Simulation summary

formula; case; functional; remark; result
H/Co(0001) with 4.8 H atoms nm⁻² adsorbed on the originally clean surface; reaction 1/2 H2(g) → H(surface), 0.63 nm² cell; r2SCAN+rVV10; this method missed its lab check; "average reaction energy from zero to this coverage -0.63 eV; mean energy of reaction for raising the coverage from 1.6 per nm² to this value -0.62 eV"
gaseous Cr(CO)4(NH3); name: amminetetracarbonylchromium; ωB97M-V//ωB97X-D3(BJ); "not checked against measurements; the double hybrid and the other functionals disagree"; VIE 7.12 eV
bare monoclinic HfO2(-111); "band of the rock of CH3 bonded to N (the 2nd highest in wavenumber of 3 such; one mode per cell) at the reacting site after the step SiMe2(NMe2)2 → SiMe2(NMe2)* + NMe2*, 1.3 nm² cell"; rev-vdW-DF2; "such values missed their lab check in r2SCAN+rVV10; the product may have lower forms"; harmonic normal-mode frequency 1141 cm^-1
SiBr₃N(CH₃)₂(a) → N(CH₃)₂(a) + SiBr₃(a) at the Si-terminated Mo₅Si₃(110) surface; -; harmonic transition-state theory on optB88-vdW//rev-vdW-DF2; "the same calculation in rev-vdW-DF2 missed its lab check on barriers; only an estimate, as no saddle converged; further bonds break past the saddle"; "log10(k_f/s⁻¹) at 200 °C 12.4; log10(k_f/s⁻¹) at 300 °C 12.3; log10(k_f/s⁻¹) at 400 °C 12.3; log₁₀(k_−1/s⁻¹), reverse step, per site with θ = 1 for each reacting adsorbate, T = 300 °C 1.0; log10 of the probability of reaction per surface impingement from the gas at 300 °C -0.1"